An In atom (with a share of the trapped electrons; neighbours O at 2.15, 2.29 and 2.39 Å; nearest metal Zn at 2.67 Å; 1.36 Å from the defect) at an O vacancy (charge 0; the missing O was bonded to 1 In, 1 Ga and 1 Zn; nearest metals In at 1.4 Å, Zn at 1.9 Å, Zn at 2.7 Å, Ga at 3.1 Å and In at 3.4 Å) in amorphous In-Ga-Zn oxide (In:Ga:Zn = 4:2:3) was studied in HSE06 on r2SCAN geometries (remark: such values missed their lab check, which had only other elements; a learned potential made the glass), where its C_Q(¹¹⁵In) equals -478 MHz and its η (EFG) equals 0.13.
Within LAK on r2SCAN geometries, an In atom (bonded to 5 O; 3.07 Å from the defect) at interstitial H (charge -1; as H on metal; nearest metals In at 1.8 Å, In at 2.0 Å, Ga at 3.0 Å, Ga at 3.0 Å and In at 3.1 Å) in amorphous InGaZnO4 (remark: such values missed their lab check, which had only other elements; a learned potential made the glass; usually not the lowest form at this charge; includes a lasting rearrangement of the glass; the sign means little, as η is near 1) is found to have a C_Q(¹¹⁵In) of -211 MHz.
An In atom (bonded to 5 O; 3.18 Å from the defect) at interstitial H (charge +1; as a hydroxyl; nearest metals In at 2.6 Å, In at 2.8 Å, In at 2.9 Å, In at 3.2 Å and In at 3.3 Å) in amorphous In₂O₃ was studied in HSE06 on r2SCAN geometries (remark: such values missed their lab check, which had only other elements; a learned potential made the glass; the sign means little, as η is near 1), where its C_Q(¹¹⁵In) equals -182 MHz.
Within LAK on r2SCAN geometries, an In atom (bonded to 5 O; 3.30 Å from the defect) at interstitial H (charge +1; as a hydroxyl; nearest metals Ga at 2.5 Å, In at 2.7 Å, In at 3.0 Å, In at 3.3 Å and Zn at 3.5 Å) in amorphous phase of In-Ga-Zn-O with 2:1:1 cation stoichiometry (remark: such values missed their lab check, which had only other elements; a learned potential made the glass) is found to have a C_Q(¹¹⁵In) of 223 MHz.
An In atom (bonded to 5 O at 2.06 to 2.29 Å) in amorphous phase of In-Ga-Zn-O with 1:1:2 cation stoichiometry (non-defective cell, melt-quench realization 3) was studied in HSE06 on r2SCAN geometries (remark: such values missed their lab check, which had only other elements; a learned potential made the glass), where its C_Q(¹¹⁵In) equals -311 MHz.
Within r²SCAN, an In atom (bonded to 5 O; 3.68 Å from the defect) at an O vacancy (charge +2; the missing O was bonded to 1 In and 2 Zn; nearest metals Zn at 2.2 Å, In at 2.6 Å, Zn at 2.9 Å, Zn at 3.2 Å and In at 3.2 Å) in amorphous In-Ga-Zn oxide (In:Ga:Zn = 3:1:2) (remark: such values missed their lab check, which had only other elements; a learned potential made the glass) is found to have a C_Q(¹¹⁵In) of 331 MHz and a η (EFG) of 0.41.
Within HSE06 on r2SCAN geometries, an In atom (bonded to 6 O; 3.40 Å from the defect) at interstitial H (charge -1; as a hydroxyl; nearest metals Zn at 2.3 Å, Zn at 2.4 Å, Zn at 2.5 Å, In at 2.8 Å and Zn at 3.0 Å) in amorphous In-Zn-O with In:Zn = 1:2 (remark: such values missed their lab check, which had only other elements; a learned potential made the glass; metals trap two of the electrons, and in HSE06 such forms are almost never as stable as charge +1) is found to have a C_Q(¹¹⁵In) of 278 MHz.
Within HSE06 on r2SCAN geometries, an In atom (bonded to 5 O; 3.15 Å from the defect) at interstitial H (charge +1; as a hydroxyl; nearest metals In at 2.6 Å, In at 2.6 Å, In at 2.8 Å, In at 2.9 Å and In at 3.1 Å) in amorphous phase of In-Ga-Zn-O with 3:1:1 cation stoichiometry (remark: such values missed their lab check, which had only other elements; a learned potential made the glass) is found to have a C_Q(¹¹⁵In) of -334 MHz.
An In atom (bonded to 5 O; 3.55 Å from the defect) at an O vacancy holding one H (charge +1; as H on metal; the missing O was bonded to 3 In; nearest metals In at 1.8 Å, In at 2.1 Å, In at 3.5 Å, In at 3.6 Å and In at 3.6 Å) in amorphous In-Zn oxide (In:Zn = 2:1) was studied in r²SCAN (remark: such values missed their lab check, which had only other elements; a learned potential made the glass; includes a lasting rearrangement of the glass; the sign means little, as η is near 1), where its C_Q(¹¹⁵In) equals 173 MHz and its η (EFG) equals 0.92.
An In atom (neighbours O at 2.01, 2.04, 2.11, 2.37 and 2.40 Å; nearest metal In at 3.06 Å; 2.48 Å from the defect) at an O vacancy (charge +2; the missing O was bonded to 3 In; nearest metals In at 2.3 Å, In at 2.5 Å, In at 3.0 Å, In at 3.2 Å and In at 3.5 Å) in amorphous phase of In-Ga-Zn-O with 10:1:1 cation stoichiometry was studied in HSE06 on r2SCAN geometries (remark: such values missed their lab check, which had only other elements; a learned potential made the glass), where its C_Q(¹¹⁵In) equals -432 MHz and its η (EFG) equals 0.28.
An In atom (bonded to 6 O at 2.12 to 2.32 Å) in amorphous phase of In-Ga-Zn-O with 5:1:6 cation stoichiometry (non-defective cell, melt-quench realization 3) was studied in r2SCAN with semicore states (remark: such values missed their lab check, which had only other elements; a learned potential made the glass), where its C_Q(¹¹⁵In) equals 203 MHz.
Within r²SCAN, an In atom (bonded to 6 O at 2.14 to 2.32 Å) in amorphous phase of In-Ga-Zn-O with 2:2:1 cation stoichiometry (non-defective cell, melt-quench realization 1) (remark: such values missed their lab check, which had only other elements; a learned potential made the glass) is found to have a C_Q(¹¹⁵In) of 122 MHz and a η (EFG) of 0.67.
An In atom (bonded to 4 O; to 5 O without the defect; 1.59 Å from the defect) at an O vacancy holding one H (charge -1; as H on metal; the missing O was bonded to 1 In, 1 Ga and 2 Zn; nearest metals Zn at 1.6 Å, In at 1.6 Å, Zn at 2.1 Å, Zn at 2.4 Å and Ga at 2.9 Å) in amorphous phase of In-Ga-Zn-O with 1:1:4 cation stoichiometry was studied in LAK on r2SCAN geometries (remark: such values missed their lab check, which had only other elements; a learned potential made the glass; it may ionize in a larger cell; metals trap two of the electrons, and in HSE06 such forms are almost never as stable as charge +1; the sign means little, as η is near 1), where its C_Q(¹¹⁵In) equals 207 MHz.
An In atom (bonded to 5 O; to 6 O without the defect; 2.49 Å from the defect) at an O vacancy (charge 0; the missing O was bonded to 2 In, 1 Ga and 1 Zn; nearest metals Ga at 1.7 Å, Zn at 1.7 Å, In at 2.5 Å, In at 3.0 Å and Ga at 3.5 Å) in amorphous phase of In-Ga-Zn-O with 5:1:3 cation stoichiometry was studied in HSE06 on r2SCAN geometries (remark: such values missed their lab check, which had only other elements; a learned potential made the glass), where its C_Q(¹¹⁵In) equals -161 MHz.
An In atom (bonded to 6 O; 3.18 Å from the defect) at an O vacancy holding one H (charge -1; as H on metal; the missing O was bonded to 1 In and 2 Ga; nearest metals Ga at 1.8 Å, Ga at 1.8 Å, In at 2.1 Å, Ga at 3.6 Å and Ga at 3.6 Å) in amorphous phase of In-Ga-Zn-O with 2:3:1 cation stoichiometry was studied in r²SCAN (remark: such values missed their lab check, which had only other elements; a learned potential made the glass; it may ionize in a larger cell; metals trap two of the electrons, and in HSE06 such forms are almost never as stable as charge +1; the sign means little, as η is near 1), where its C_Q(¹¹⁵In) equals 208 MHz and its η (EFG) equals 0.95.